DFT results

H at an interstitial site next to a Li-on-Ga substitution (H_i–Li_Ga) in gallium mononitride (GaN) (charge 0, spin 1/2, about Cs symmetry, nucleus: N with 3 Ga at 1.94 to 1.98 Å and 1 Li at 2.12 Å, with the most spin) was studied in r2SCAN on HSE06 geometries (remark: in a test radical the isotropic part was over 25% off the all-electron value), where its ¹⁴N isotropic hyperfine coupling constant equals 40.0 MHz and its ¹⁴N anisotropic hyperfine constant b (A∥ = a + 2b) equals 29.3 MHz.

Within PBEsol on HSE06 geometries, C on N's site next to Ca on Al's site in wurtzite AlN in P63mc (charge -1, spin 1/2, about C3v symmetry, nucleus: N with 4 Al at 1.87 to 1.90 Å, 2.86 Å from the atom with the most spin, mean of 3 alike) is found to have a ¹⁴N isotropic hyperfine coupling constant of 7.33 MHz, a ¹⁴N anisotropic hyperfine constant b (A∥ = a + 2b) of 2.64 MHz, a ¹⁴N NQCC of 0.17 MHz and an atomic spin population (Voronoi partitioning) of 0.051 electrons.

Be on B's site in h-BN in P63/mmc (at the measured lattice, charge 0, spin 1/2, about C2v symmetry, nucleus: N with 3 B at 1.44 to 1.45 Å, 2.45 Å from the atom with the most spin, mean of 2 alike) was studied in PBEsol on HSE06 geometries, where its ¹⁴N isotropic hyperfine coupling constant equals 0.70 MHz, its ¹⁴N anisotropic hyperfine constant b (A∥ = a + 2b) equals 1.94 MHz, its ¹⁴N NQCC equals -0.57 MHz and its atomic spin population (Voronoi partitioning) equals 0.038 electrons.